First-principles data

Formula & Symmetry & Theory & Highest polar LO phonon frequency [cm^-1] & lab value \\
\hline
Mn2VO3(PO4) & Cm & r²SCAN+U and HSE06 & 1131 & - \\
Ca4Al6O12Te & I-43m & r2SCAN & 914 & - \\
BaCu(CO3)F2 & P63/m & r²SCAN and HSE06 & 1524 & - \\
La2MgHfO6 (lanthanum magnesium hafnium oxide) & P21/c & r2SCAN & 639 & - \\
GaPSe3S & P1 & r²SCAN and r²SCAN+rVV10 & 531 & - \\
CaSbF5 & P21/c & r2SCAN & 555 & - \\
SrCaNiWO6 & Pc & r²SCAN+U and HSE06 & 837 & - \\
NaNiIO6 & P312 & r2SCAN & 729 & - \\
La3BiS6 (lanthanum bismuth sulfide) & R-3 & r²SCAN and r²SCAN+rVV10 & 316 & - \\
ordered GeSe0.25S0.75 & P-1 & r²SCAN and r²SCAN+rVV10 & 325 & - \\
FeMo3S4 & P-1 & r²SCAN and PBEsol+U & 408 & - \\
V2OF7 & Cm & r²SCAN+U+rVV10 and HSE06 & 1118 & - \\
Cu3Ga3SiSe8 & P-4 & r2SCAN & 423 & - \\
Gd2OSe2 & Pnma & r²SCAN and PBEsol & 481 & - \\
BaPt2S3 (barium platinum sulfide) & P41212 & r2SCAN & 427 & - \\
Bi14MoO24 (bismuth molybdenum oxide) & P1 & r2SCAN & 899 & - \\
tetragonal β-bismuth sesquioxide & - & r2SCAN & 646 & - \\
PbCl2-type barium difluoride & - & r2SCAN & 377 & BaF2 (fluorite, Fm-3m): zone-centre LO phonon 338 cm⁻¹ (F1u mode, infrared) \\
Sr2CuGaO3S & P4/nmm & r2SCAN & 687 & - \\
K-Ag-Bi compound K2AgBi & Cmcm & r²SCAN and r²SCAN+rVV10 & 175 & - \\
Ca6MnN5 (calcium manganese nitride) & P63/mcm & r²SCAN and PBEsol+U & 773 & - \\
Mg2ZnMoN4 & I-42m & r2SCAN & 835 & - \\
Mg2ScWO6 (magnesium scandium tungsten oxide) & P1 & r²SCAN+U and HSE06 & 830 & - \\
RbPrS2 (rubidium praseodymium sulfide) & R-3m & r²SCAN and r²SCAN+rVV10 & 286 & - \\